Simulation summary

Q: What does HISS give for an As dangling bond (backed by two Ga and one As) near the interface of Al2O3 on As-terminated GaAs(001) (1.2 Å into the GaAs from interface 2, the lower As-terminated (001) face of GaAs against Al2O3) (remark: one site in one model; shallow levels aren't counted)?
A: The sole stable charge state within the GaAs band gap is -1 e.

Q: What does DFT-HSE06 give for V_Ga near the interface of pseudomorphic Al0.5Ga0.5N on GaN(0001) (6.0 Å into the Al0.5Ga0.5N from interface 2, the N face, (000-1), of GaN against Al0.5Ga0.5N, at a site bonded to 4 N) (remark: one site in one model; this method missed its lab check)?
A: The ε(-1/-2) − E_VBM, Al0.5Ga0.5N is 2.05 eV and the CTL (-1/-2) depth below the Al0.5Ga0.5N CBM is 2.10 eV.